DFT results

At the r2SCAN+rVV10 level, SrZrBi$_3$ (No. 57) shows a cell volume per atom of 31.5 Å³ per atom.